Relaxed structures from a DFT study of Ga at the Σ7 (321)[-111] symmetric tilt grain boundary in bcc Mo

They can include metastable forms and reference structures, such as a clean host or a free molecule. Learned potentials proposed many of the starting structures, and made any amorphous part.

A periodic cell (GaMo149), relaxed in r2SCAN with the first 20 atoms held:
150
Lattice="7.2764 6.8065 0 -6.3669 6.8065 0 0 0 25.7458" pbc="T T T"
Mo -0.894 1.156 0.536
Mo -4.533 7.961 0.536
Mo -1.804 7.962 0.536
Mo 0.925 7.962 0.536
Mo 3.654 7.962 0.536
Mo -1.869 3.673 0.943
Mo 0.859 3.672 0.943
Mo 3.588 3.673 0.943
Mo -0.05 10.479 0.943
Mo 2.678 10.479 0.943
Mo 0.036 1.312 23.963
Mo -3.602 8.119 23.963
Mo -0.873 8.119 23.963
Mo 1.855 8.119 23.963
Mo 4.584 8.119 23.963
Mo -2.767 5.698 24.999
Mo -0.039 5.698 24.999
Mo 2.69 5.698 24.999
Mo 5.419 5.698 24.999
Mo 1.78 12.504 24.999
Mo -5.47 5.999 2.044
Mo -2.74 5.999 2.044
Mo -0.012 5.999 2.044
Mo 2.717 6 2.045
Mo 5.445 5.998 2.044
Mo -0.016 1.688 2.899
Mo -3.653 8.494 2.898
Mo -0.925 8.495 2.898
Mo 1.804 8.494 2.899
Mo 4.533 8.494 2.898
Mo -3.641 4.074 3.639
Mo -0.913 4.074 3.638
Mo 1.816 4.074 3.638
Mo -1.823 10.88 3.639
Mo 0.906 10.88 3.639
Mo -4.569 6.51 4.539
Mo -1.839 6.51 4.54
Mo 0.889 6.509 4.541
Mo 3.617 6.51 4.54
Mo 6.345 6.509 4.54
Mo -1.838 2.144 5.377
Mo 0.891 2.145 5.375
Mo -2.747 8.951 5.376
Mo -0.019 8.951 5.376
Mo 2.71 8.951 5.376
Mo -2.736 4.563 6.194
Mo -0.007 4.563 6.196
Mo 2.722 4.563 6.198
Mo -0.917 11.37 6.194
Mo 1.811 11.369 6.194
Mo -0.01 0.2 7.051
Mo -3.649 7.006 7.051
Mo -0.919 7.005 7.053
Mo 1.809 7.005 7.052
Mo 4.537 7.006 7.053
Mo -0.92 2.628 7.92
Mo 1.809 2.628 7.921
Mo -1.828 9.432 7.922
Mo 0.9 9.432 7.921
Mo 3.628 9.431 7.921
Mo -4.547 5.038 8.7
Mo -1.821 5.039 8.704
Mo 0.908 5.038 8.709
Mo 3.634 5.036 8.706
Mo -0.003 11.845 8.703
Mo -5.453 7.51 9.564
Mo -2.724 7.505 9.566
Mo 0.007 7.502 9.569
Mo 2.735 7.501 9.572
Mo 5.46 7.505 9.567
Mo -2.718 3.077 10.535
Mo 0.009 3.08 10.53
Mo 2.74 3.086 10.531
Mo -0.898 9.884 10.533
Mo 1.831 9.884 10.531
Mo -3.67 5.489 11.091
Mo -0.939 5.489 11.095
Mo 1.804 5.49 11.116
Mo 4.527 5.489 11.109
Mo 0.878 12.294 11.089
Mo -0.872 1.098 12.127
Mo -4.502 7.922 12.123
Mo -1.783 7.918 12.116
Mo 0.959 7.917 12.134
Mo 3.684 7.919 12.13
Mo -2.747 5.672 13.413
Mo 0 5.678 13.405
Mo 5.468 5.669 13.402
Mo 1.799 12.482 13.406
Mo 2.759 5.653 13.461
Mo 0.95 3.134 13.797
Mo -1.766 3.16 13.816
Mo 0.063 9.933 13.803
Mo -2.697 9.953 13.805
Mo 2.789 9.958 13.796
Mo -4.537 7.628 14.911
Mo -1.803 7.618 14.917
Mo 0.933 7.626 14.916
Mo 3.643 7.641 14.911
Mo 6.362 7.622 14.929
Mo -3.635 5.128 15.768
Mo -0.894 5.127 15.767
Mo 1.781 5.132 15.788
Ga 4.501 5.112 15.799
Mo 0.941 11.929 15.756
Mo 0.006 2.74 16.508
Mo 2.761 2.774 16.492
Mo -0.883 9.514 16.516
Mo 1.819 9.55 16.504
Mo 4.545 9.559 16.51
Mo -5.429 7.125 17.401
Mo -2.711 7.107 17.408
Mo 0.015 7.118 17.415
Mo 2.771 7.091 17.396
Mo 5.491 7.134 17.428
Mo -1.803 4.668 18.239
Mo -0.011 11.484 18.201
Mo 2.744 11.475 18.246
Mo 0.919 4.66 18.259
Mo 3.635 4.66 18.287
Mo -0.907 2.241 19.062
Mo 1.822 2.246 19.062
Mo 0.929 9.049 19.058
Mo -1.809 9.053 19.067
Mo 3.643 9.06 19.062
Mo -3.627 6.609 19.918
Mo -0.9 6.616 19.921
Mo 1.827 6.62 19.923
Mo 4.559 6.612 19.93
Mo 0.923 13.416 19.924
Mo -2.717 4.178 20.788
Mo 0.014 4.184 20.793
Mo 2.74 4.177 20.797
Mo -0.894 10.986 20.793
Mo 1.82 10.989 20.773
Mo 0.911 1.767 21.564
Mo -2.727 8.579 21.57
Mo 0.005 8.578 21.571
Mo 2.731 8.578 21.572
Mo 5.461 8.575 21.569
Mo -4.548 6.103 22.434
Mo -1.819 6.107 22.436
Mo 0.911 6.104 22.431
Mo 3.637 6.105 22.432
Mo 6.368 6.105 22.433
Mo -0.918 3.729 23.406
Mo 1.811 3.728 23.413
Mo -1.827 10.534 23.4
Mo 0.902 10.534 23.405
Mo 3.629 10.534 23.4

A periodic cell (GaMo149), relaxed in r2SCAN with the first 20 atoms held:
150
Lattice="7.2764 6.8065 0 -6.3669 6.8065 0 0 0 25.7458" pbc="T T T"
Mo -0.894 1.156 0.536
Mo -4.533 7.961 0.536
Mo -1.804 7.962 0.536
Mo 0.925 7.962 0.536
Mo 3.654 7.962 0.536
Mo -1.869 3.673 0.943
Mo 0.859 3.672 0.943
Mo 3.588 3.673 0.943
Mo -0.05 10.479 0.943
Mo 2.678 10.479 0.943
Mo 0.036 1.312 23.963
Mo -3.602 8.119 23.963
Mo -0.873 8.119 23.963
Mo 1.855 8.119 23.963
Mo 4.584 8.119 23.963
Mo -2.767 5.698 24.999
Mo -0.039 5.698 24.999
Mo 2.69 5.698 24.999
Mo 5.419 5.698 24.999
Mo 1.78 12.504 24.999
Mo -5.472 6.002 2.043
Mo -2.744 6.002 2.042
Mo -0.015 6.002 2.043
Mo 2.715 6.002 2.042
Mo 5.443 6.002 2.044
Mo -0.019 1.694 2.896
Mo -3.656 8.498 2.896
Mo -0.928 8.499 2.895
Mo 1.801 8.499 2.895
Mo 4.53 8.5 2.896
Mo -3.646 4.079 3.635
Mo -0.918 4.08 3.636
Mo 1.811 4.079 3.635
Mo -1.827 10.886 3.635
Mo 0.902 10.886 3.635
Mo -4.574 6.516 4.537
Mo -1.847 6.515 4.537
Mo 0.883 6.517 4.535
Mo 3.611 6.517 4.535
Mo 6.341 6.516 4.536
Mo -1.844 2.153 5.372
Mo 0.885 2.154 5.37
Mo -2.755 8.959 5.372
Mo -0.025 8.959 5.37
Mo 2.704 8.96 5.371
Mo -2.743 4.571 6.191
Mo -0.015 4.571 6.19
Mo 2.713 4.573 6.188
Mo -0.923 11.38 6.187
Mo 1.805 11.379 6.189
Mo -0.016 0.213 7.05
Mo -0.929 7.015 7.045
Mo 1.8 7.017 7.045
Mo 4.53 7.017 7.046
Mo -3.656 7.018 7.05
Mo -0.927 2.637 7.917
Mo 1.803 2.64 7.924
Mo -1.837 9.446 7.911
Mo 0.89 9.445 7.913
Mo 3.619 9.445 7.917
Mo -4.556 5.046 8.697
Mo -1.831 5.046 8.698
Mo 0.896 5.051 8.697
Mo 3.625 5.052 8.688
Mo -0.007 11.86 8.694
Mo -5.463 7.52 9.566
Mo -2.73 7.518 9.559
Mo -0.006 7.519 9.557
Mo 2.719 7.523 9.559
Mo 5.446 7.519 9.564
Mo -2.726 3.084 10.541
Mo -0.002 3.082 10.528
Mo 2.739 3.091 10.522
Mo -0.902 9.898 10.506
Mo 1.825 9.89 10.524
Mo -3.684 5.501 11.088
Mo -0.957 5.507 11.094
Mo 1.771 5.505 11.083
Mo 4.504 5.513 11.069
Mo 0.871 12.314 11.088
Mo -0.881 1.098 12.13
Mo -4.51 7.922 12.12
Mo -1.791 7.907 12.096
Mo 0.936 7.924 12.121
Mo 3.662 7.906 12.136
Mo 5.412 5.573 13.402
Mo -2.758 5.65 13.405
Mo -0.02 5.672 13.412
Mo 2.69 5.656 13.406
Mo 1.787 12.466 13.407
Mo -1.771 3.131 13.82
Mo 0.87 3.167 13.813
Ga -2.726 9.935 13.77
Mo 0.079 9.91 13.84
Mo 2.75 9.947 13.819
Mo -1.813 7.608 14.933
Mo 0.925 7.606 14.926
Mo 3.642 7.605 14.911
Mo 6.358 7.594 14.897
Mo -4.528 7.652 14.893
Mo -3.63 5.116 15.76
Mo -0.906 5.119 15.769
Mo 1.827 5.117 15.791
Mo 4.547 5.106 15.779
Mo 0.927 11.928 15.764
Mo -0.003 2.724 16.512
Mo 2.728 2.727 16.541
Mo -0.909 9.539 16.526
Mo 1.827 9.532 16.519
Mo 4.553 9.533 16.507
Mo -5.439 7.101 17.397
Mo -2.706 7.097 17.412
Mo 0.023 7.095 17.417
Mo 2.751 7.101 17.415
Mo 5.478 7.093 17.407
Mo -1.803 4.656 18.245
Mo 0.924 4.662 18.25
Mo 0.022 11.466 18.248
Mo 2.748 11.464 18.244
Mo 3.658 4.66 18.263
Mo -0.9 2.24 19.063
Mo 1.829 2.239 19.065
Mo -1.808 9.046 19.073
Mo 0.918 9.046 19.063
Mo 3.651 9.043 19.065
Mo -3.627 6.605 19.917
Mo -0.897 6.602 19.927
Mo 1.831 6.604 19.928
Mo 4.563 6.603 19.923
Mo 0.923 13.411 19.92
Mo -2.716 4.175 20.791
Mo 0.014 4.171 20.793
Mo 2.742 4.174 20.794
Mo -0.892 10.98 20.795
Mo 1.835 10.98 20.791
Mo 0.914 1.763 21.575
Mo -2.725 8.571 21.573
Mo 0.007 8.571 21.575
Mo 2.736 8.571 21.574
Mo 5.463 8.57 21.573
Mo -4.547 6.102 22.436
Mo -1.82 6.101 22.434
Mo 0.91 6.101 22.439
Mo 3.639 6.101 22.438
Mo 6.368 6.101 22.437
Mo -0.918 3.726 23.405
Mo 1.812 3.725 23.406
Mo -1.826 10.532 23.407
Mo 0.903 10.532 23.408
Mo 3.631 10.532 23.408

A slab (GaMo149), relaxed in r2SCAN with the first 20 atoms held:
150
Lattice="7.2764 6.8065 0 -6.3669 6.8065 0 0 0 37.22" pbc="T T F"
Mo 0.014 1.483 17.141
Mo -3.624 8.29 17.141
Mo -0.895 8.29 17.141
Mo 1.833 8.29 17.141
Mo 4.562 8.29 17.141
Mo -2.746 5.765 18.059
Mo -0.018 5.765 18.059
Mo 2.711 5.765 18.059
Mo 5.44 5.765 18.059
Mo 1.801 12.571 18.059
Mo -0.871 1.008 19.441
Mo -4.51 7.814 19.441
Mo -1.781 7.814 19.441
Mo 0.948 7.814 19.441
Mo 3.676 7.814 19.441
Mo -1.858 3.556 19.504
Mo 0.871 3.555 19.504
Mo 3.599 3.556 19.504
Mo -0.039 10.362 19.504
Mo 2.69 10.362 19.504
Ga 2.701 5.792 6.383
Mo -2.754 5.766 6.503
Mo -0.093 5.771 6.531
Mo 5.478 5.78 6.521
Mo 1.824 12.575 6.507
Mo -1.855 3.377 7.246
Mo 2.683 10.193 7.246
Mo 0.921 3.426 7.253
Mo -2.713 10.154 7.256
Mo -0.032 10.187 7.25
Mo 0.958 7.709 7.943
Mo -0.892 0.961 7.952
Mo -4.544 7.757 7.952
Mo -1.816 7.767 7.961
Mo 3.68 7.78 7.97
Mo -3.602 5.331 8.827
Mo -0.892 5.325 8.829
Mo 4.544 5.332 8.794
Mo 0.943 12.138 8.826
Mo 1.827 5.317 8.886
Mo 0.034 2.891 9.646
Mo -2.692 2.892 9.655
Mo 2.775 2.89 9.655
Mo -0.862 9.7 9.65
Mo 1.859 9.704 9.655
Mo -5.424 7.271 10.501
Mo -2.698 7.278 10.502
Mo 0.027 7.281 10.497
Mo 2.759 7.271 10.506
Mo 5.487 7.272 10.503
Mo -1.808 4.832 11.377
Mo 0.925 4.829 11.354
Mo 3.655 4.827 11.373
Mo 0.005 11.639 11.361
Mo 2.739 11.636 11.371
Mo -0.9 2.404 12.193
Mo 1.826 2.405 12.198
Mo -1.81 9.209 12.203
Mo 0.918 9.209 12.201
Mo 3.645 9.203 12.195
Mo -3.633 6.779 13.042
Mo -0.9 6.773 13.035
Mo 1.825 6.778 13.033
Mo 4.555 6.778 13.037
Mo 0.917 13.584 13.039
Mo -2.716 4.347 13.893
Mo 0.011 4.345 13.906
Mo 2.739 4.347 13.888
Mo -0.894 11.153 13.893
Mo 1.832 11.153 13.892
Mo 0.917 1.926 14.705
Mo -2.718 8.732 14.703
Mo 0.01 8.732 14.705
Mo 2.738 8.732 14.704
Mo 5.465 8.731 14.706
Mo -4.547 6.284 15.543
Mo -1.821 6.284 15.546
Mo 0.911 6.285 15.543
Mo 3.637 6.284 15.542
Mo 6.368 6.285 15.542
Mo -0.894 3.864 16.469
Mo 1.837 3.862 16.48
Mo -1.805 10.671 16.472
Mo 0.924 10.67 16.473
Mo 3.652 10.669 16.474
Mo -2.751 5.811 20.867
Mo -0.022 5.811 20.867
Mo 2.706 5.811 20.867
Mo 5.435 5.811 20.867
Mo 1.797 12.617 20.867
Mo 0.003 1.533 21.752
Mo -3.635 8.339 21.751
Mo -0.906 8.339 21.752
Mo 1.822 8.339 21.752
Mo 4.551 8.339 21.751
Mo -3.631 3.908 22.44
Mo -0.902 3.908 22.441
Mo 1.827 3.909 22.44
Mo -1.812 10.715 22.44
Mo 0.917 10.715 22.44
Mo -4.564 6.334 23.366
Mo -1.836 6.334 23.366
Mo 0.893 6.335 23.366
Mo 3.622 6.334 23.366
Mo 6.351 6.335 23.366
Mo -1.833 1.974 24.19
Mo 0.896 1.974 24.19
Mo -2.743 8.78 24.19
Mo -0.014 8.78 24.19
Mo 2.715 8.78 24.19
Mo -2.736 4.388 25.006
Mo -0.007 4.389 25.006
Mo 2.721 4.389 25.006
Mo -0.917 11.195 25.006
Mo 1.812 11.195 25.006
Mo -0.01 0.014 25.86
Mo -3.648 6.821 25.859
Mo -0.92 6.821 25.86
Mo 1.809 6.821 25.86
Mo 4.538 6.821 25.86
Mo -0.898 2.457 26.722
Mo 1.83 2.457 26.722
Mo -1.808 9.263 26.722
Mo 0.921 9.263 26.722
Mo 3.65 9.263 26.722
Mo -4.527 4.882 27.568
Mo -1.799 4.882 27.568
Mo 0.93 4.882 27.568
Mo 3.659 4.882 27.568
Mo 0.021 11.689 27.568
Mo -5.443 7.318 28.403
Mo -2.714 7.318 28.403
Mo 0.014 7.318 28.403
Mo 2.743 7.318 28.403
Mo 5.472 7.318 28.403
Mo -2.738 2.937 29.271
Mo -0.009 2.937 29.271
Mo 2.72 2.937 29.27
Mo -0.919 9.744 29.271
Mo 1.81 9.744 29.27
Mo -3.698 5.362 29.975
Mo -0.969 5.362 29.975
Mo 1.759 5.362 29.975
Mo 4.488 5.362 29.975
Mo 0.85 12.169 29.975
Mo -4.579 7.761 30.719
Mo -1.85 7.76 30.719
Mo 0.878 7.76 30.719
Mo 3.607 7.76 30.719
Mo 6.336 7.76 30.719

A slab (GaMo150), relaxed in r2SCAN with the first 20 atoms held:
151
Lattice="7.2764 6.8065 0 -6.3669 6.8065 0 0 0 37.22" pbc="T T F"
Mo 0.014 1.483 17.141
Mo -3.624 8.29 17.141
Mo -0.895 8.29 17.141
Mo 1.833 8.29 17.141
Mo 4.562 8.29 17.141
Mo -2.746 5.765 18.059
Mo -0.018 5.765 18.059
Mo 2.711 5.765 18.059
Mo 5.44 5.765 18.059
Mo 1.801 12.571 18.059
Mo -0.871 1.008 19.441
Mo -4.51 7.814 19.441
Mo -1.781 7.814 19.441
Mo 0.948 7.814 19.441
Mo 3.676 7.814 19.441
Mo -1.858 3.556 19.504
Mo 0.871 3.555 19.504
Mo 3.599 3.556 19.504
Mo -0.039 10.362 19.504
Mo 2.69 10.362 19.504
Ga 0.046 1.371 5.693
Mo -2.748 5.756 6.484
Mo -0.022 5.772 6.497
Mo 2.736 5.789 6.519
Mo 5.492 5.86 6.471
Mo 1.821 12.58 6.466
Mo -1.841 3.349 7.198
Mo 0.884 3.381 7.204
Mo 3.624 3.396 7.237
Mo -0.038 10.211 7.23
Mo 2.708 10.156 7.248
Mo -4.516 7.75 7.907
Mo -1.812 7.767 7.947
Mo 0.894 7.759 7.952
Mo 3.609 7.753 7.983
Mo 6.324 7.728 8.061
Mo -3.594 5.316 8.814
Mo -0.874 5.322 8.799
Mo 1.855 5.338 8.829
Mo 4.563 5.314 8.835
Mo 0.946 12.131 8.825
Mo 2.761 2.896 9.648
Mo -0.87 9.711 9.65
Mo -2.699 2.907 9.664
Mo 0.04 2.896 9.661
Mo 1.85 9.712 9.656
Mo -5.421 7.265 10.507
Mo -2.702 7.273 10.489
Mo 0.02 7.273 10.496
Mo 2.747 7.271 10.501
Mo 5.479 7.265 10.515
Mo -1.812 4.831 11.368
Mo 0.914 4.828 11.36
Mo 3.648 4.828 11.361
Mo 0.011 11.64 11.371
Mo 2.739 11.642 11.371
Mo -0.9 2.401 12.198
Mo 1.831 2.402 12.197
Mo -1.81 9.208 12.198
Mo 0.917 9.207 12.199
Mo 3.644 9.212 12.2
Mo -3.629 6.779 13.041
Mo -0.905 6.778 13.036
Mo 1.823 6.778 13.039
Mo 4.55 6.78 13.043
Mo 0.918 13.586 13.041
Mo -2.715 4.346 13.891
Mo 0.012 4.348 13.892
Mo 2.737 4.346 13.896
Mo -0.897 11.153 13.891
Mo 1.831 11.154 13.893
Mo 0.918 1.927 14.704
Mo -2.72 8.734 14.705
Mo 0.008 8.734 14.706
Mo 2.735 8.734 14.709
Mo 5.467 8.734 14.705
Mo -4.546 6.285 15.542
Mo -1.818 6.285 15.543
Mo 0.908 6.285 15.543
Mo 3.639 6.284 15.544
Mo 6.366 6.284 15.546
Mo -0.897 3.863 16.473
Mo 1.833 3.864 16.471
Mo -1.805 10.669 16.475
Mo 0.922 10.67 16.474
Mo 3.652 10.671 16.475
Mo -2.751 5.811 20.867
Mo -0.022 5.811 20.867
Mo 2.706 5.81 20.867
Mo 5.434 5.811 20.867
Mo 1.796 12.617 20.867
Mo 0.003 1.532 21.752
Mo -3.635 8.339 21.752
Mo -0.907 8.339 21.752
Mo 1.822 8.339 21.752
Mo 4.551 8.339 21.752
Mo -3.631 3.908 22.44
Mo -0.903 3.908 22.44
Mo 1.826 3.908 22.44
Mo -1.812 10.714 22.44
Mo 0.917 10.714 22.44
Mo -4.565 6.333 23.366
Mo -1.836 6.333 23.366
Mo 0.892 6.333 23.366
Mo 3.621 6.333 23.366
Mo 6.35 6.333 23.366
Mo -1.834 1.973 24.19
Mo 0.895 1.972 24.19
Mo -2.743 8.779 24.19
Mo -0.015 8.779 24.19
Mo 2.714 8.779 24.19
Mo -2.737 4.387 25.006
Mo -0.009 4.387 25.006
Mo 2.72 4.387 25.006
Mo -0.918 11.194 25.006
Mo 1.81 11.194 25.006
Mo -0.011 0.013 25.859
Mo -3.649 6.819 25.859
Mo -0.921 6.82 25.859
Mo 1.808 6.819 25.859
Mo 4.537 6.819 25.859
Mo -0.899 2.455 26.722
Mo 1.829 2.455 26.722
Mo -1.809 9.262 26.722
Mo 0.92 9.262 26.722
Mo 3.648 9.262 26.722
Mo -4.529 4.881 27.568
Mo -1.8 4.881 27.568
Mo 0.929 4.881 27.568
Mo 3.657 4.881 27.568
Mo 0.019 11.687 27.568
Mo -5.445 7.316 28.402
Mo -2.716 7.316 28.402
Mo 0.013 7.316 28.402
Mo 2.741 7.316 28.402
Mo 5.47 7.316 28.402
Mo -2.739 2.936 29.27
Mo -0.011 2.936 29.27
Mo 2.718 2.936 29.27
Mo -0.92 9.742 29.27
Mo 1.808 9.742 29.27
Mo -3.7 5.361 29.975
Mo -0.971 5.361 29.975
Mo 1.758 5.361 29.975
Mo 4.486 5.361 29.975
Mo 0.848 12.167 29.975
Mo -4.581 7.758 30.719
Mo -1.852 7.758 30.719
Mo 0.876 7.758 30.719
Mo 3.605 7.758 30.719
Mo 6.334 7.758 30.719

A slab (GaMo149), relaxed in r2SCAN with the first 20 atoms held:
150
Lattice="7.2764 6.8065 0 -6.3669 6.8065 0 0 0 37.22" pbc="T T F"
Mo 0.014 1.483 17.141
Mo -3.624 8.29 17.141
Mo -0.895 8.29 17.141
Mo 1.833 8.29 17.141
Mo 4.562 8.29 17.141
Mo -2.746 5.765 18.059
Mo -0.018 5.765 18.059
Mo 2.711 5.765 18.059
Mo 5.44 5.765 18.059
Mo 1.801 12.571 18.059
Mo -0.871 1.008 19.441
Mo -4.51 7.814 19.441
Mo -1.781 7.814 19.441
Mo 0.948 7.814 19.441
Mo 3.676 7.814 19.441
Mo -1.858 3.556 19.504
Mo 0.871 3.555 19.504
Mo 3.599 3.556 19.504
Mo -0.039 10.362 19.504
Mo 2.69 10.362 19.504
Mo -2.735 5.773 6.503
Mo -0.006 5.773 6.504
Mo 2.722 5.773 6.504
Mo 5.451 5.773 6.504
Mo 1.813 12.58 6.504
Mo -1.853 3.374 7.245
Mo 0.876 3.374 7.245
Mo 3.604 3.374 7.245
Mo -0.034 10.18 7.245
Mo 2.695 10.181 7.245
Mo -4.537 7.756 7.955
Mo -1.808 7.756 7.955
Mo 0.92 7.756 7.955
Mo 3.649 7.756 7.955
Mo 6.378 7.756 7.955
Mo -3.601 5.328 8.821
Mo -0.872 5.328 8.821
Mo 1.857 5.328 8.821
Mo 4.585 5.328 8.821
Mo 0.947 12.134 8.821
Mo -2.687 2.897 9.653
Mo 0.041 2.897 9.653
Mo 2.77 2.897 9.653
Mo -0.868 9.703 9.653
Mo 1.86 9.703 9.653
Mo -5.424 7.27 10.501
Mo -2.695 7.27 10.501
Mo 0.034 7.27 10.501
Mo 2.762 7.27 10.501
Mo 5.491 7.27 10.501
Mo -1.807 4.831 11.369
Mo 0.922 4.831 11.369
Mo 3.651 4.831 11.369
Mo 0.012 11.638 11.369
Mo 2.741 11.638 11.369
Mo -0.899 2.402 12.2
Mo 1.83 2.402 12.2
Mo -1.808 9.208 12.2
Mo 0.921 9.208 12.2
Mo 3.649 9.208 12.2
Mo -3.63 6.779 13.039
Mo -0.902 6.779 13.039
Mo 1.827 6.779 13.039
Mo 4.556 6.779 13.039
Mo 0.918 13.586 13.039
Mo -2.714 4.347 13.892
Mo 0.015 4.347 13.892
Mo 2.744 4.347 13.891
Mo -0.895 11.153 13.892
Mo 1.834 11.153 13.892
Mo 0.92 1.928 14.705
Mo -2.718 8.734 14.705
Mo 0.011 8.734 14.705
Mo 2.739 8.734 14.705
Mo 5.468 8.734 14.705
Mo -4.545 6.285 15.543
Mo -1.817 6.285 15.543
Mo 0.912 6.285 15.542
Mo 3.641 6.285 15.542
Mo 6.369 6.285 15.542
Mo -0.895 3.864 16.474
Mo 1.833 3.865 16.474
Mo -1.804 10.67 16.473
Mo 0.924 10.671 16.473
Mo 3.653 10.671 16.474
Mo -2.75 5.81 20.866
Mo -0.026 5.811 20.865
Mo 2.707 5.81 20.864
Mo 5.435 5.809 20.865
Mo 1.799 12.617 20.865
Mo 0.006 1.529 21.752
Mo -3.635 8.335 21.754
Mo -0.906 8.337 21.753
Mo 1.824 8.338 21.751
Mo 4.554 8.337 21.751
Mo -3.629 3.908 22.441
Mo -0.899 3.906 22.438
Mo 1.826 3.905 22.426
Mo -1.813 10.713 22.443
Mo 0.921 10.714 22.439
Mo -4.559 6.33 23.368
Mo -1.833 6.334 23.367
Mo 0.899 6.329 23.369
Mo 3.623 6.333 23.365
Mo 6.356 6.331 23.365
Mo -1.829 1.971 24.191
Mo 0.898 1.976 24.196
Mo -2.74 8.783 24.194
Mo -0.01 8.782 24.187
Mo 2.72 8.78 24.188
Mo -2.723 4.384 25.008
Mo 0.001 4.391 25.008
Mo 2.729 4.39 25.014
Mo -0.909 11.193 24.997
Mo 1.811 11.195 25.014
Mo 4.539 6.823 25.846
Mo -0.007 0.015 25.856
Mo -3.645 6.817 25.861
Mo -0.916 6.823 25.863
Mo 1.81 6.828 25.855
Mo -0.895 2.451 26.729
Mo 1.83 2.454 26.73
Mo -1.802 9.262 26.72
Mo 0.929 9.257 26.714
Mo 3.658 9.268 26.72
Mo 3.658 4.874 27.515
Mo -4.518 4.884 27.558
Mo -1.795 4.883 27.576
Mo 0.93 4.879 27.568
Mo -0.003 11.697 27.576
Mo -5.43 7.327 28.403
Mo -2.705 7.316 28.406
Mo 0.023 7.32 28.392
Mo 2.771 7.288 28.399
Mo 5.476 7.316 28.388
Mo -2.737 2.948 29.282
Mo -0.003 2.943 29.286
Mo 2.746 2.98 29.264
Mo -0.9 9.736 29.255
Mo 1.822 9.739 29.26
Mo 0.903 12.15 29.946
Mo -3.701 5.365 29.991
Mo -0.948 5.367 29.983
Mo 1.746 5.388 29.961
Ga 4.507 5.279 30.192
Mo -1.833 7.746 30.704
Mo 6.275 7.689 30.689
Mo -4.592 7.756 30.701
Mo 0.899 7.8 30.717
Mo 3.555 7.789 30.711
